compound & space group & theory & reflectance (450 nm) [%] & reflectance (550 nm) [%] & reflectance (633 nm) [%] & reflectance (650 nm) [%] \\
\hline
Sc3Ru3GeAs2 & P-62m & r2SCAN meta-GGA & 48 & 45 & 49 & 50 \\
Ir5PtAl6 & Cmmm & r2SCAN meta-GGA & 43 & 47 & 52 & 53 \\
AmAgZnP2 & P3m1 & r2SCAN meta-GGA & 35 & 35 & 31 & 31 \\
Ba2RhAu & P2_1/m & r2SCAN meta-GGA & 51 & 50 & 49 & 49 \\
TaFeRh2 & P4/mmm & r2SCAN meta-GGA & 62 & 61 & 59 & 58 \\
IrGa3 & Cmcm & r2SCAN meta-GGA & 48 & 50 & 51 & 52 \\
In2SnBi & Pmmn & r2SCAN+rVV10 & 82 & 80 & 80 & 80 \\
Hf6Ni2S & C2/m & r2SCAN meta-GGA & 47 & 51 & 50 & 50 \\
NiPd2Pt2 & R-3m & r2SCAN meta-GGA & 66 & 69 & 72 & 73 \\
Sc8CTe3Se3 & R-3m & r2SCAN meta-GGA & 23 & 26 & 38 & 41 \\
Ba2Pd3PtGa4 & P-4m2 & r2SCAN meta-GGA & 50 & 62 & 67 & 69 \\
VCr & Pm-3m & r2SCAN meta-GGA & 58 & 57 & 51 & 50 \\